Calculated properties

| formula | case | theory | remark | result |
|---|---|---|---|---|
| Ge-doped InGaZnO4 (R3m, 25% of In sites substituted, 3.1×10²¹ cm⁻³) | layered Ga/Zn ordering, periodically repeated neutral impurities, r2SCAN lattice of the pure host crystal, spin-orbit coupling not included | DFT (r2SCAN) | the same calculation in HSE06 missed its lab check | optical effective mass along c (undoped host with as many electrons in rigid bands) 1.01 m_e; optical effective mass perpendicular to c (undoped host with as many electrons in rigid bands) 0.561 m_e |
| SnO2:Cl (P42/mnm, 1.04% of O sites, [Cl] = 5.7×10²⁰ cm⁻³) | non-SOC calculation, ordered array of charge-neutral dopants, local symmetry C2v, undoped lattice constants from r2SCAN | DFT (r2SCAN) | the same calculation in HSE06 missed its lab check; another form is close in energy, and other methods may prefer it | optical effective mass along c (undoped host with as many electrons in rigid bands) 0.303 m_e; optical effective mass perpendicular to c (undoped host with as many electrons in rigid bands) 0.369 m_e |
| InGaZnO4 (R3m) with Nb on 11.1% of the Ga sites (1.4×10²¹ cm⁻³) | crystal with Ga and Zn in separate layers, periodic array of neutral dopants, at the undoped r2SCAN lattice, site symmetry m, no spin-orbit coupling | LAK on r²SCAN geometries | the same calculation in HSE06 missed its lab check; another form is close in energy, and other methods may prefer it | optical effective mass along c (undoped host with as many electrons in rigid bands) 0.518 m_e; optical effective mass perpendicular to c (undoped host with as many electrons in rigid bands) 0.444 m_e |
| Al-doped InGaZnO4 (R3m, 25% of Zn sites substituted, 3.1×10²¹ cm⁻³) | layered Ga/Zn ordering, periodically repeated neutral impurities, r2SCAN lattice of the pure host crystal, spin-orbit coupling not included | HSE06 on r²SCAN geometries | this method missed its lab check | optical effective mass along c (undoped host with as many electrons in rigid bands) 1.05 m_e; optical effective mass perpendicular to c (undoped host with as many electrons in rigid bands) 0.532 m_e |
| SnO2:Nb (P42/mnm, 2.08% of Sn sites, [Nb] = 5.7×10²⁰ cm⁻³) | periodically repeated neutral dopants, lattice constants fixed at the undoped r2SCAN values, no SOC | LAK on r²SCAN geometries | the same calculation in HSE06 missed its lab check; dopant states pin the Fermi level, so the carrier count is an estimate | optical effective mass along c (undoped host with as many electrons in rigid bands) 0.292 m_e; optical effective mass perpendicular to c (undoped host with as many electrons in rigid bands) 0.355 m_e |
| GaN in the P63mc structure containing 9.2×10²⁰ sulfur impurities per cubic centimeter on 2.08% of the nitrogen lattice positions | periodically repeated neutral dopants, lattice constants fixed at the undoped r2SCAN values, no SOC | TASK on r²SCAN geometries | the same calculation in HSE06 missed its lab check | optical effective mass along c (undoped host with as many electrons in rigid bands) 0.374 m_e; optical effective mass perpendicular to c (undoped host with as many electrons in rigid bands) 0.425 m_e |
| Si3Ge (P-4m2) at a substitutional Bi doping level of 1.5×10²¹/cm³ (4.17% of Si positions) | ordered alloy, periodic array of neutral dopants, site beside 2 Si and 2 Ge, at the undoped r2SCAN lattice, site symmetry mm2, no spin-orbit coupling | HSE06 on r²SCAN geometries | this method missed its lab check; another form is close in energy, and other methods may prefer it | optical effective mass along c (undoped host with as many electrons in rigid bands) 0.470 m_e; optical effective mass perpendicular to c (undoped host with as many electrons in rigid bands) 0.435 m_e |
| F-doped ZnO (P63mc, 2.78% of O sites substituted, 1.2×10²¹ cm⁻³) | periodically repeated neutral dopants, lattice constants fixed at the undoped r2SCAN values, no SOC | TASK on r²SCAN geometries | the same calculation in HSE06 missed its lab check | optical effective mass along c (undoped host with as many electrons in rigid bands) 0.447 m_e; optical effective mass perpendicular to c (undoped host with as many electrons in rigid bands) 0.467 m_e |
| SnO2:F (P42/mnm, 1.56% of O sites, [F] = 8.6×10²⁰ cm⁻³) | periodically repeated neutral dopants, lattice constants fixed at the undoped r2SCAN values, no SOC | TASK on r²SCAN geometries | the same calculation in HSE06 missed its lab check | optical effective mass along c (undoped host with as many electrons in rigid bands) 0.343 m_e; optical effective mass perpendicular to c (undoped host with as many electrons in rigid bands) 0.415 m_e |
| B-doped ZnO (P63mc, 6.25% of Zn sites substituted, 2.6×10²¹ cm⁻³) | periodically repeated neutral dopants, lattice constants fixed at the undoped r2SCAN values, no SOC | DFT (r2SCAN) | the same calculation in HSE06 missed its lab check | optical effective mass along c (undoped host with as many electrons in rigid bands) 0.570 m_e; optical effective mass perpendicular to c (undoped host with as many electrons in rigid bands) 0.592 m_e |
| InGaZnO4 (R3m) with H on 6.25% of the O sites (3.1×10²¹ cm⁻³) | crystal with Ga and Zn in separate layers, periodic array of neutral dopants, site beside 1 Ga and 3 Zn, at the undoped r2SCAN lattice, no spin-orbit coupling | TASK on r²SCAN geometries | the same calculation in HSE06 missed its lab check | optical effective mass along c (undoped host with as many electrons in rigid bands) 1.07 m_e; optical effective mass perpendicular to c (undoped host with as many electrons in rigid bands) 0.549 m_e |
| Sc-doped ZnO (P63mc, 6.25% of Zn sites substituted, 2.6×10²¹ cm⁻³) | periodically repeated neutral dopants, lattice constants fixed at the undoped r2SCAN values, no SOC | DFT (r2SCAN) | the same calculation in HSE06 missed its lab check | optical effective mass along c (undoped host with as many electrons in rigid bands) 0.570 m_e; optical effective mass perpendicular to c (undoped host with as many electrons in rigid bands) 0.592 m_e |
| 4H-SiC (P63mc) with Sb on 1.56% of the Si sites (7.6×10²⁰ cm⁻³) | periodic array of neutral dopants, site beside 4 C (hexagonal), at the undoped r2SCAN lattice, site symmetry 3m, no spin-orbit coupling | LAK on r²SCAN geometries | the same calculation in HSE06 missed its lab check; another form is close in energy, and other methods may prefer it | optical effective mass along c (undoped host with as many electrons in rigid bands) 0.566 m_e; optical effective mass perpendicular to c (undoped host with as many electrons in rigid bands) 0.388 m_e |
| ZnO in the P63mc structure containing 8.8×10²⁰ germanium impurities per cubic centimeter on 2.08% of the zinc lattice positions | periodically repeated neutral dopants, lattice constants fixed at the undoped r2SCAN values, no SOC | TASK on r²SCAN geometries | the same calculation in HSE06 missed its lab check | optical effective mass along c (undoped host with as many electrons in rigid bands) 0.491 m_e; optical effective mass perpendicular to c (undoped host with as many electrons in rigid bands) 0.513 m_e |
| 2H-MoTe2:As (P63/mmc, [As] = 5.4×10²⁰ cm⁻³, 2.08% of Te sites) | bulk layered structure, periodically repeated neutral impurities, r2SCAN+rVV10 lattice of the pure host, spin-orbit coupling not included | LAK on r²SCAN+rVV10 geometries | the same calculation in HSE06 missed its lab check | optical effective mass along c (undoped host with as many holes in rigid bands) 1.98 m_e; optical effective mass perpendicular to c (undoped host with as many holes in rigid bands) 0.984 m_e |
| SnO2 (P42/mnm) doped on the O site at an atomic ratio Br/(Br+O) of 2.08% (1.1×10²¹ cm⁻³) | periodic array of neutral dopants, at the undoped r2SCAN lattice, site symmetry m, no spin-orbit coupling | LAK on r²SCAN geometries | the same calculation in HSE06 missed its lab check; another form is close in energy, and other methods may prefer it | optical effective mass along c (undoped host with as many electrons in rigid bands) 0.358 m_e; optical effective mass perpendicular to c (undoped host with as many electrons in rigid bands) 0.439 m_e |
| 2H-WS2:V (P63/mmc, [V] = 7.7×10²⁰ cm⁻³, 4.17% of W sites) | bulk layered structure, periodically repeated neutral impurities, r2SCAN+rVV10 lattice of the pure host, spin-orbit coupling not included | r²SCAN on r²SCAN+rVV10 geometries | the same calculation in HSE06 missed its lab check | optical effective mass along c (undoped host with as many holes in rigid bands) 0.957 m_e; optical effective mass perpendicular to c (undoped host with as many holes in rigid bands) 0.728 m_e |
| 2H-MoS2:Nb (P63/mmc, [Nb] = 3.7×10²⁰ cm⁻³, 2% of Mo sites) | bulk layered structure, periodically repeated neutral impurities, r2SCAN+rVV10 lattice of the pure host, spin-orbit coupling not included | LAK on r²SCAN+rVV10 geometries | the same calculation in HSE06 missed its lab check | optical effective mass along c (undoped host with as many holes in rigid bands) 0.886 m_e; optical effective mass perpendicular to c (undoped host with as many holes in rigid bands) 0.736 m_e |
| P-4m2 Si3Ge with 2.5×10²⁰ In atoms/cm³ occupying 2.08% of the Ge positions | chemically ordered alloy, periodic neutral impurities, r2SCAN lattice of the undoped host, spin-orbit coupling neglected | TASK on r²SCAN geometries | the same calculation in HSE06 missed its lab check | optical effective mass along c (undoped host with as many holes in rigid bands) 0.284 m_e; optical effective mass perpendicular to c (undoped host with as many holes in rigid bands) 0.287 m_e |
| Hf-doped InGaZnO4 (R3m, 11.1% of Zn sites substituted, 1.4×10²¹ cm⁻³) | layered Ga/Zn ordering, periodically repeated neutral impurities, r2SCAN lattice of the pure host crystal, spin-orbit coupling not included | DFT (r2SCAN) | the same calculation in HSE06 missed its lab check | optical effective mass along c (undoped host with as many electrons in rigid bands) 1.01 m_e; optical effective mass perpendicular to c (undoped host with as many electrons in rigid bands) 0.540 m_e |
| Ta-doped 2H-MoSe2 (P63/mmc, 12.5% of Mo sites substituted, 2.0×10²¹ cm⁻³) | bulk layered structure, periodically repeated neutral impurities, r2SCAN+rVV10 lattice of the pure host, spin-orbit coupling not included | r²SCAN on r²SCAN+rVV10 geometries | the same calculation in HSE06 missed its lab check | optical effective mass along c (undoped host with as many holes in rigid bands) 1.53 m_e; optical effective mass perpendicular to c (undoped host with as many holes in rigid bands) 0.905 m_e |
| 4H-SiC:Ga (P63mc, [Ga] = 1.3×10²¹ cm⁻³, 2.78% of Si sites) | neutral dopants periodically arranged on hexagonal sites (4 C neighbors, symmetry 3m), undoped lattice constants from r2SCAN, SOC omitted | HSE06 on r²SCAN geometries | this method missed its lab check; another form is close in energy, and other methods may prefer it | optical effective mass along c (undoped host with as many holes in rigid bands) 0.937 m_e; optical effective mass perpendicular to c (undoped host with as many holes in rigid bands) 1.08 m_e |
| Sn-doped InGaZnO4 (R3m, 4% of In sites, 4.9×10²⁰ cm⁻³) | layered Ga/Zn ordering, periodically repeated neutral impurities, r2SCAN lattice of the pure host crystal, spin-orbit coupling not included | LAK on r²SCAN geometries | the same calculation in HSE06 missed its lab check | optical effective mass along c (undoped host with as many electrons in rigid bands) 0.361 m_e; optical effective mass perpendicular to c (undoped host with as many electrons in rigid bands) 0.358 m_e |
| Sn-doped GaN (P63mc, 2.78% of Ga sites substituted, 1.2×10²¹ cm⁻³) | periodically repeated neutral dopants, lattice constants fixed at the undoped r2SCAN values, no SOC | LAK on r²SCAN geometries | the same calculation in HSE06 missed its lab check | optical effective mass along c (undoped host with as many electrons in rigid bands) 0.427 m_e; optical effective mass perpendicular to c (undoped host with as many electrons in rigid bands) 0.478 m_e |